Computed values

Q: What does r²SCAN+rVV10 give for a (0001) slab of Bi4InTe7 (No. 164) (top layer Te, then Bi, Te and In and, on the other side, top layer Te, then Bi, Te and Bi)?
A: The mean surface energy is 0.16 J/m², the cleavage energy is 20.0 meV/Å² and the mean tensile surface stress averaged over directions is 0.2 N/m.

Task: estimate the r²SCAN+U result for a (11-1) slab of CaNiH3BP2O10 (No. 15) (top layer O (out of HO), then O and, on the other side, top layer O, then H (out of HO) and BO2).
Answer: mean surface energy 0.60 J/m², filled surface states above valence top 0.17 eV, empty surface states below conduction bottom 1.50 eV and mean tensile surface stress averaged over directions 0.6 N/m

Q: What does r²SCAN+rVV10 give for the (101) surface of Al2SbAs (I-42d) (ending in half a plane of Al over As and, on the other side, ending in half a plane of Al over Sb)?
A: The mean surface energy is 1.18 J/m², the filled surface states above valence top is 0.90 eV, the empty surface states below conduction bottom is 0.43 eV and the mean tensile surface stress averaged over directions is 1.1 N/m.

Task: estimate the r2SCAN meta-GGA result for a (110) slab of CrRh3 (No. 221) (top layer CrRh, then 2 Rh and, on the other side, top layer 2 Rh, then CrRh).
Answer: mean surface energy 2.50 J/m² and mean tensile surface stress averaged over directions 1.8 N/m

Task: estimate the r2SCAN meta-GGA result for a (10-10) slab of Nb2GaC MAX phase (top layer 2 C, then Nb2Ga and, on the other side, top layer Nb2Ga, then Nb2Ga).
Answer: mean surface energy 2.68 J/m² and mean tensile surface stress averaged over directions 0.9 N/m

Q: What does r2SCAN meta-GGA give for the (100) surface of CaMg4Ag (Pmma) (ending in half a plane of Mg over Mg and Mg and, on the other side, ending in half a plane of Mg over CaMgAg)?
A: The mean surface energy is 0.84 J/m² and the mean tensile surface stress averaged over directions is 0.3 N/m.

Q: What does r2SCAN meta-GGA give for a (001) slab of CoGa5 (No. 140) (top layer Ga, then 2 Ga and, on the other side, top layer 2 Ga, then Co)?
A: The mean surface energy is 1.17 J/m² and the mean tensile surface stress averaged over directions is 2.6 N/m.

Q: What does r²SCAN+rVV10 give for a (101) slab of Y3AlC3 (No. 51) (top layer C, then C and, on the other side, top layer Y, then Al)?
A: The mean surface energy is 1.48 J/m² and the mean tensile surface stress averaged over directions is 0.0 N/m.

Q: What does r2SCAN meta-GGA give for a (-121) slab of Ba13Bi11O36 (No. 2) (top layer O, then Ba12O10 and, on the other side, top layer 4 O, then 2 O)?
A: The mean surface energy is 0.77 J/m² and the mean tensile surface stress averaged over directions is 0.6 N/m.

Q: What does r2SCAN meta-GGA give for the (011) surface of Dy2CuGe6 (Amm2) (ending in half a plane of Ge over Ge and Ge and, on the other side, ending in half a plane of Ge over Dy, Ge and Ge)?
A: The mean surface energy is 0.94 J/m² and the mean tensile surface stress averaged over directions is 1.0 N/m.

Q: What does r2SCAN meta-GGA give for a (010) slab of LaPtSi2 (No. 63) (top layer a half-occupied layer of La, then Si and, on the other side, top layer a half-occupied layer of La, then Pt)?
A: The mean surface energy is 1.59 J/m² and the mean tensile surface stress averaged over directions is 1.3 N/m.

Q: What does r2SCAN meta-GGA give for a (100) slab of SmCoGa5 (No. 123) (top layer SmCoGa2, then 3 Ga and, on the other side, top layer 3 Ga, then SmCoGa2)?
A: The mean surface energy is 1.28 J/m² and the mean tensile surface stress averaged over directions is 1.5 N/m.

Q: What does r2SCAN meta-GGA give for a (10-11) slab of Ni7B3 (No. 186) (top layer 3 Ni, then Ni and, on the other side, top layer B, then 2 Ni)?
A: The mean surface energy is 2.59 J/m² and the mean tensile surface stress averaged over directions is 2.6 N/m.

Q: What does r2SCAN meta-GGA give for a (0001) slab of EuCo2Al9 (No. 191) (top layer EuCo2Al3, then 6 Al and, on the other side, top layer 6 Al, then EuCo2Al3)?
A: The mean surface energy is 1.55 J/m² and the mean tensile surface stress averaged over directions is 1.4 N/m.

Task: estimate the r2SCAN meta-GGA result for a (010) slab of BaH2TeO2F4 (No. 31) (top layer 2 O, then 2 H).
Answer: mean surface energy 0.23 J/m², empty surface states below conduction bottom 0.50 eV and mean tensile surface stress averaged over directions 0.1 N/m

Task: estimate the r2SCAN meta-GGA result for a (010) slab of Sc2RhB6 (No. 55) (top layer Sc, then RhB and, on the other side, top layer Sc, then B).
Answer: mean surface energy 3.13 J/m² and mean tensile surface stress averaged over directions 2.0 N/m

Q: What does r2SCAN meta-GGA give for a (112) slab of AgCuHgSiS4 (No. 82) (top layer S, then 2 S and, on the other side, top layer S, then AgCuHgSi)?
A: The mean surface energy is 0.45 J/m² and the mean tensile surface stress averaged over directions is 0.1 N/m.

Q: What does r2SCAN meta-GGA give for a (101) slab of ordered CaIn4.5Ga0.5 (No. 123) (top layer Ga (out of InGa), then a half-occupied layer of In and CaIn and, on the other side, top layer a half-occupied layer of In, then In (out of InGa) and 2 In)?
A: The mean surface energy is 0.53 J/m² and the mean tensile surface stress averaged over directions is 0.9 N/m.

Task: estimate the r2SCAN meta-GGA result for a (001) slab of CoGa3 (No. 136) (top layer a half-occupied layer of Ga, then Ga and, on the other side, top layer a half-occupied layer of Ga, then CoGa).
Answer: mean surface energy 1.18 J/m² and mean tensile surface stress averaged over directions 1.2 N/m

Task: estimate the r2SCAN meta-GGA result for a (11-21) slab of ScMnGe (No. 189) (top layer MnGe, then Sc and, on the other side, top layer 2 Ge, then 2 Sc).
Answer: mean surface energy 1.41 J/m² and mean tensile surface stress averaged over directions 0.8 N/m

Task: estimate the r2SCAN meta-GGA result for a (111) slab of Ti6Ru7Al16 (No. 225) (top layer a half-occupied layer of Ti, then 3 Al).
Answer: mean surface energy 1.88 J/m² and mean tensile surface stress averaged over directions 1.0 N/m

Q: What does r2SCAN meta-GGA give for a (110) slab of Sr5Ag2Zn (No. 140) (top layer 2 Sr, then Sr2Zn2 and, on the other side, top layer Ag, then Sr4Ag2)?
A: The mean surface energy is 0.57 J/m² and the mean tensile surface stress averaged over directions is 0.1 N/m.

Task: estimate the r2SCAN meta-GGA result for a (110) slab of Fe5Ga3 (No. 65) (top layer FeGa, then FeGa and 2 Fe and, on the other side, top layer FeGa, then 2 Fe).
Answer: mean surface energy 1.72 J/m² and mean tensile surface stress averaged over directions 2.3 N/m

Q: What does r2SCAN meta-GGA give for a (100) slab of NiSi64 (No. 215) (top layer 8 Si, then 8 Si, 8 Si, 8 Si, 8 Si, 8 Si and NiSi8 and, on the other side, top layer 8 Si, then NiSi8)?
A: The mean surface energy is 1.78 J/m² and the mean tensile surface stress averaged over directions is 1.0 N/m.

Q: What does r2SCAN meta-GGA give for a (101) slab of SrCaPd2Zn (No. 44) (top layer Zn, then Ca and, on the other side, top layer Sr, then 2 Pd)?
A: The mean surface energy is 0.89 J/m² and the mean tensile surface stress averaged over directions is 1.3 N/m.

Task: estimate the r²SCAN+U result for the (210) surface of NiSb2O4 (P42/mbc) (ending in SbO2 (out of Ni2Sb2O4) over SbO2, SbO (out of SbO2), O, Ni2Sb2, O, O, 2 O (out of SbO2), 2 O (out of SbO2), Ni2Sb2O2 (out of Ni2Sb2O4) and SbO2 and, on the other side, ending in 2 O (out of Ni2Sb2O4) over Sb (out of SbO2), Sb (out of SbO2), O, O (out of SbO2), Ni2SbO2 (out of Ni2Sb2O4) and SbO2).
Answer: mean surface energy 0.44 J/m², filled surface states above valence top 0.81 eV and mean tensile surface stress averaged over directions 0.2 N/m

Task: estimate the r2SCAN meta-GGA result for the (001) surface of Hf2Co3Si4 (Pbcn) (ending in half a plane of Hf over Si).
Answer: mean surface energy 2.31 J/m² and mean tensile surface stress averaged over directions 1.0 N/m

Task: estimate the r2SCAN meta-GGA result for a (100) slab of Cu2C3S3 (No. 2) (top layer Cu, then S and, on the other side, top layer S, then Cu).
Answer: mean surface energy 0.30 J/m² and mean tensile surface stress averaged over directions 0.3 N/m

Task: estimate the r2SCAN meta-GGA result for the (110) surface of K2Sn2O3 (I213) (ending in half a plane of O over O and K2Sn2).
Answer: mean surface energy 0.54 J/m², empty surface states below conduction bottom 0.97 eV and mean tensile surface stress averaged over directions 0.0 N/m

Q: What does r2SCAN meta-GGA give for a (001) slab of La2ZnIrO6 (No. 14) (top layer La2O2, then 2 O and, on the other side, top layer 2 O, then ZnIr)?
A: The mean surface energy is 1.45 J/m² and the mean tensile surface stress averaged over directions is 1.6 N/m.

Q: What does r2SCAN meta-GGA give for a (10-11) slab of NdPt2B (No. 180) (top layer Nd, then NdPt and, on the other side, top layer NdPt, then Pt)?
A: The mean surface energy is 1.62 J/m² and the mean tensile surface stress averaged over directions is 1.8 N/m.

Task: estimate the r²SCAN+rVV10 result for the (101) surface of MgZnSn2As4 (I-4) (ending in half a plane of Zn over As and Sn and, on the other side, ending in half a plane of Zn over As and Mg).
Answer: mean surface energy 0.91 J/m² and mean tensile surface stress averaged over directions 1.0 N/m